crystal & system & functional & remark & rising-edge energy at 0.25 Mb in the O K-edge absorption spectrum [eV] & O K-edge absorption centroid position in the 528–548 eV window [eV] & X-ray absorption peak energy E$_p$ (O K edge, 1st of 4 peaks) [eV] & energy of the 2nd of 4 peaks in the O K-edge XANES [eV] & O K-edge absorption peak energy (3rd of 4 peaks) [eV] & O K-edge XAS peak position (4th of 4 peaks) [eV] \\
\hline
amorphous InGaZnO4 (cooled at 3 K/ps) & O atom (neighbours Zn at 1.87 Å (which has 4 O), Ga at 1.90 Å (5 O), In at 2.12 Å (6 O)), defect-free, quenched sample 3, 1 eV broadening, energy scale calibrated to ZnO's measured peak & r2SCAN with half a core hole & such values missed their lab check; a learned potential made the glass & 531.84 & 538.96 & 534.1 & 537.1 & 542.0 & 546.5 \\